First-principles data

SiO2 on pseudomorphic Si0.5Ge0.5(001) with the in-plane lattice constant of Si, Si dangling bond (backed by two Si and one Ge, a model of the Pb1 centre) near the interface, 1.0 Å into the Si0.5Ge0.5 from interface 1, total charge 0, reaction: Si• + H2 → Si-H + H by HSE06 (remark: one path at one site in one model; this method missed its lab check) → forward activation energy 1.22 eV, reverse barrier 0.15 eV, reaction energy 1.06 eV
Si dangling bond backed by two O and one Si near the SiO2/Si(001) interface (model 2), 0.9 Å into the amorphous SiO2 from interface 1, total charge 0, reaction: Si• + HF → Si-F + H by RPBE (remark: one path at one site in one model; a route with other bond changes is lower; the released atom ends up bonded, not free; an end point may not be fully relaxed; more than one step, with one saddle converged; not checked against measurements) → forward activation energy 0.85 eV
a-HfO2/a-In3GaZn2O8 interface with a nearby oxygen vacancy, 1.4 Å into the amorphous HfO2 from interface 2, total charge 0, reaction: the O vacancy + H2 → 2 H on its cations by r2SCAN (remark: one path at one site in one model; the H2 is bound to the site; the start is hardly a minimum; not checked against measurements) → forward activation energy 0.02 eV, reaction energy -1.24 eV
Si_3≡C• defect near the interface of SiO2 on the polar faces of 4H-SiC, 0.8 Å into the 4H-SiC from interface 2, the C face, (000-1), of 4H-SiC against SiO2, total charge 0, reaction: C-H + H2O → C-OH + H2 by r2SCAN (remark: one path at one site in one model; the reactants have a lower arrangement; not checked against measurements) → forward activation energy 6.02 eV, reaction energy 2.36 eV
Si dangling bond back-bonded to three N atoms near the interface of Si3N4 on the polar faces of GaN, 1.0 Å into the amorphous Si3N4 from interface 2, the N face, (000-1), of GaN against Si3N4, total charge 0, reaction: Si• + H2O → Si-OH + H by HISS (remark: one path at one site in one model; the released atom ends up bonded, not free; not checked against measurements) → forward activation energy 0.55 eV
Si₂Ge≡Ge• centre near the SiO2/relaxed Si0.25Ge0.75(001) interface, 0.9 Å into the Si0.25Ge0.75 from interface 1, total charge 0, reaction: Ge• + H2 → Ge-H + H by RPBE (remark: one path at one site in one model; the released atom ends up bonded, not free; the same calculation in HSE06 missed its lab check) → forward activation energy 0.66 eV
threefold-coordinated Ga with a dangling bond, bonded to two Sb and one O, near the interface of Al2O3 on the Ga-terminated GaSb(001) surface, 0.2 Å into the GaSb from interface 1, the upper cation-terminated (001) face of GaSb against Al2O3, total charge 0, reaction: Ga• + H2 → Ga-H + H by HISS (remark: one path at one site in one model; the released atom ends up bonded, not free; not checked against measurements) → forward activation energy 1.50 eV
threefold-coordinated Si atom bonded to two Ge and one Si close to the interface between a HfO2/SiO2 bilayer and Si0.75Ge0.25(001) epitaxially strained to Si, 0.6 Å into the Si0.75Ge0.25 from interface 4, the lower (001) face of Si0.75Ge0.25 against SiO2, total charge 0, reaction: Si-H + H′2 → Si-H′ + HH′ by r²SCAN+rVV10 (remark: one path at one site in one model; the same calculation in HSE06 missed its lab check) → forward activation energy 2.71 eV, reverse barrier 2.71 eV, reaction energy 0.00 eV
trivalent silicon defect bonded to two Si atoms and one O atom near the interface of Al-doped HfO2/SiO2 on Si(001), 0.5 Å into the Si from interface 1, the upper (001) face of Si against SiO2, total charge 0, reaction: Si• + H2 → Si-H + H by r²SCAN+rVV10 (remark: one path at one site in one model; the same calculation in HSE06 missed its lab check) → forward activation energy 0.88 eV
Si₂Ge≡Ge• centre near the SiO2/relaxed Si0.75Ge0.25(001) interface, 0.9 Å into the Si0.75Ge0.25 from interface 1, total charge 0, reaction: Ge• + H2 → Ge-H + H by HISS (remark: one path at one site in one model; the released atom ends up bonded, not free; an end point may not be fully relaxed; the same calculation in HSE06 missed its lab check) → forward activation energy 1.35 eV, reverse barrier 0.54 eV, reaction energy 0.81 eV
a-Al2O3/a-InGaZn4O7 interface with a nearby oxygen vacancy, 2.2 Å into the amorphous InGaZn4O7 from interface 1, total charge +2, reaction: H in the O vacancy + H on a nearby anion → the vacancy + H2 by r2SCAN (remark: one path at one site in one model; the reactants have a lower arrangement; not checked against measurements) → forward activation energy 1.31 eV, reaction energy 1.06 eV
an N dangling bond (backed by three Ga) near the interface of SiO2 on the polar faces of Al0.25Ga0.75N, 1.0 Å into the Al0.25Ga0.75N from interface 2, the N face, (000-1), of Al0.25Ga0.75N against SiO2, total charge 0, reaction: N• + H2 → N-H + H by HISS (remark: one path at one site in one model; not checked against measurements) → forward activation energy 0.54 eV, reverse barrier 1.12 eV, reaction energy -0.58 eV
Si dangling bond (Ge, O, Si back bonds) near the interface in HfO2/SiO2/Si0.5Ge0.5(001) strained to match Si, 0.4 Å into the Si0.5Ge0.5 from interface 4, the lower (001) face of Si0.5Ge0.5 against SiO2, total charge 0, reaction: Si• + H2 → Si-H + H by RPBE (remark: one path at one site in one model; the released atom ends up bonded, not free; the same calculation in HSE06 missed its lab check) → forward activation energy 1.04 eV
Si dangling bond back-bonded to two N and one O near the Si4O5N2/Si(001) interface, 1.9 Å into the amorphous Si4O5N2 from interface 1, total charge 0, reaction: Si• + H2O → Si-OH + H by r²SCAN+rVV10 (remark: one path at one site in one model; an end point may not be fully relaxed; more than one step, with one saddle converged; the path dips below its start; not checked against measurements) → forward activation energy 0.53 eV
regular O atom near the a-Al2O3/a-InGaZnO4 interface, 5.1 Å into the amorphous Al2O3 from interface 2, total charge +1, reaction: O-H → H on another O, sought towards the channel's middle by r2SCAN (remark: one path at one site in one model; not checked against measurements) → forward activation energy 0.23 eV, reverse barrier 1.08 eV, reaction energy -0.85 eV
a regular In-O bond near the interface of amorphous HfO2 on amorphous In2O3, 1.1 Å into the amorphous In2O3 from interface 2, total charge 0, reaction: In-O + H2 → In-H + H-O by HISS (remark: one path at one site in one model; an end point may not be fully relaxed; not checked against measurements) → forward activation energy 0.21 eV, reverse barrier 0.73 eV, reaction energy -0.51 eV
Ge_2O≡Ge dangling bond near the Ge(001)/Al2O3 interface, 0.3 Å into the Ge from interface 2, the lower (001) face of Ge against Al2O3, total charge +1, reaction: among the atoms of Ge-H + H in a bond of the channel, a step that breaks Ge-H, Ge-H, Ge-H and O-Al and forms Ge-H, Ge-Ge and O-H by HISS (remark: one path at one site in one model; a more direct path may be much lower; not checked against measurements) → forward activation energy 0.51 eV, reverse barrier 2.89 eV
N dangling bond (backed by two Ga and one Al) near the interface of Si3N4 on the polar faces of Al0.25Ga0.75N, 1.0 Å into the Al0.25Ga0.75N from interface 2, the N face, (000-1), of Al0.25Ga0.75N against Si3N4, total charge +1, reaction: N-H + H on an anion → bare N + H2 by r2SCAN (remark: one path at one site in one model; the bonds that change differ from those named; a doubtful saddle; no saddle lies above both ends; more than one step, with one saddle converged; the path dips below its start; a lower spin state wasn't relaxed; not checked against measurements) → forward activation energy 4.03 eV
a regular Zn-O bond near the interface of amorphous HfO2 on amorphous InGa3Zn2O8, 0.3 Å into the amorphous HfO2 from interface 1, total charge 0, reaction: Zn-O + H2 → Zn-H + H-O by HSE06 (remark: one path at one site in one model; the bonds that change differ from those named; an end point may not be fully relaxed; may include a change elsewhere in the stack; not checked against measurements) → forward activation energy 0.06 eV
regular O atom near the a-HfO2/a-InGaZn4O7 interface, 0.6 Å into the amorphous InGaZn4O7 from interface 1, total charge +1, reaction: O-H → H on another O, sought towards the channel's middle by r2SCAN (remark: one path at one site in one model; not checked against measurements) → forward activation energy 0.09 eV, reverse barrier 0.14 eV, reaction energy -0.05 eV
•Ge≡O3 defect near the GeO2/Ge(001) interface, 3.7 Å into the amorphous GeO2 from interface 2, total charge 0, reaction: Ge-H → bare Ge + H on a nearby anion by HISS (remark: one path at one site in one model; not checked against measurements) → forward activation energy 1.38 eV, reverse barrier 0.09 eV, reaction energy 1.29 eV
regular Hf-O bond near the a-HfO2/a-InGaZnO4 interface, 2.3 Å into the amorphous HfO2 from interface 1, total charge 0, reaction: Hf-O + H2 → Hf-H + H-O by HSE06 (remark: one path at one site in one model; not checked against measurements) → forward activation energy 0.37 eV, reverse barrier 0.45 eV, reaction energy -0.08 eV
an N dangling bond (backed by three Ga) near the interface of Al2O3 on GaN(0001), 1.1 Å into the GaN from interface 2, the N face, (000-1), of GaN against Al2O3, total charge 0, reaction: N-H + H′2 → N-H′ + HH′ by r2SCAN (remark: one path at one site in one model; not checked against measurements) → forward activation energy 1.86 eV, reverse barrier 1.86 eV, reaction energy 0.00 eV
a-Al2O3/a-In3GaZn2O8 interface with a nearby oxygen vacancy, 5.1 Å into the amorphous Al2O3 from interface 2, total charge 0, reaction: the O vacancy + H2 → 2 H on its cations by HSE06 (remark: one path at one site in one model; not checked against measurements) → forward activation energy 0.94 eV, reverse barrier 1.62 eV, reaction energy -0.68 eV